Computed values

strontium copper cobalt nitride (Sr2CuCoN2) (P42/mnm), (111) surface plane; r2SCAN; E_surf: 1.10 J/m2
sodium thallium sulfide (NaTlS3) (Cmc21), (110) surface plane; r²SCAN+rVV10; E_surf: 0.27 J/m2
rock-salt YTe (Fm-3m), (100) surface; r2SCAN; E_surf: 0.30 J/m2
Zr8O3N (C2/m), (110) surface; r2SCAN; E_surf: 1.89 J/m2
C2OTa3 (C2/m), (10-1) surface plane; r2SCAN; E_surf: 1.76 J/m2
cesium rhenium oxide (Cs3ReO4) (I-42m), (110) surface plane; r²SCAN+rVV10 (remark: perhaps lowered by a distortion); E_surf: 0.44 J/m2
intermetallic Sc7Al3 (Cmmm), (001) surface plane; r2SCAN; E_surf: 1.34 J/m2
intermetallic Mn5Ga (Cmmm), (041) surface plane; r2SCAN; E_surf: 1.71 J/m2
intermetallic MnFe14Ga (Cmmm), (010) surface plane; r2SCAN; E_surf: 2.29 J/m2
Be2GeN4Si (Pc), (110) surface plane; r²SCAN+rVV10 (remark: may be polar); E_surf: 2.55 J/m2
Hf6Co16Ge7 (Fm-3m), (100) surface; r2SCAN; E_surf: 2.15 J/m2
scandium zirconium nitride (ScZr5N4) (C2/m), (11-1) surface plane; r2SCAN; E_surf: 1.98 J/m2